Calculated properties

BaCaCl$_2$F$_2$ [P4mm] was studied in HSE06, where its computed least direct gap equals 6.52 eV.
Within HSE06, potassium fluoroberyllate (K$_2$BeF$_4$) [F$\bar{4}$3m] is found to have a computed least direct gap of 7.62 eV, a density of 2.52 g/cm³ and an energy above competing phases of 279 meV/atom.
RbBiClF6 [P-1] was studied in HSE06, where its computed least direct gap equals 2.35 eV.
Li$_4$SrBi$_2$ [R$\bar{3}$m] was studied in HSE06, where its computed least direct gap equals 1.26 eV.
Within HSE06, AtIBr [P-1] is found to have a computed least direct gap of 1.98 eV.
Li$_5$Ga$_2$Al$_3$O$_{10}$ [R3m] was studied in HSE06, where its computed least direct gap equals 6.29 eV.
Within HSE06, Na$_2$HfS$_3$ [C2/m] is found to have a computed least direct gap of 3.14 eV.
Na$_2$(NH$_3$)H$_2$ [Cm] was studied in HSE06, where its computed least direct gap equals 4.82 eV.